Calculated properties

- Si(100)-(2×1), with one Cl on each dimer atom, etch step (*Si)2(*SiCl)SiCl + HCl(g) → (*Si)(*SiCl)SiCl2 + *SiH (HCl breaking the Si-Si back bond; biaxially strained by +2%), 1.23 nm² cell: HSE06-D3(BJ)//r2SCAN+rVV10 (remark: its k-points omit Γ, so the gap may be too wide) calculated gap of the thin slab with its surface states (before the step) 1.91 eV, highest occupied level of the slab (before the step, relative to vacuum) -6.70 eV, lowest unoccupied level of the slab (before the step, relative to vacuum) -4.79 eV, calculated gap of the thin slab with its surface states (at the transition state) 1.91 eV, calculated gap of the thin slab with its surface states (with the products adsorbed) 2.02 eV
- α-cristobalite SiO2(101) at a single-silanol coverage of 4.9 groups/nm², etch step (*O)3Sn(OH) + HCl(g) → (*O)3SnCl + H2O(g) (HCl replacing OH; Sn in place of the reacting Si atom), A_cell = 1.63 nm²: r2SCAN+rVV10 (remark: the saddle covers only a later part of the step) calculated gap of the thin slab with its surface states (at the transition state) 4.37 eV
- a-Si3N4 surface model with 4.3 NH2 sites and 4.3 NH sites per nm², etch step (*N)3Si(NH2) + HCl(g) → (*N)3SiCl + NH3(g) (HCl replacing NH2), at the Si atom initially coordinated to four N atoms at 1.73, 1.73, 1.79 and 1.79 Å, breaking the 1.73 Å bond, 1.16 nm² supercell: HSE06-D3(BJ)//r2SCAN+rVV10 (remark: one patch of a glass that a learned potential made; one site of one small amorphous model; the saddle covers only a later part of the step; the surface is metastable, as it has a lower form) calculated gap of the thin slab with its surface states (at the transition state) 4.55 eV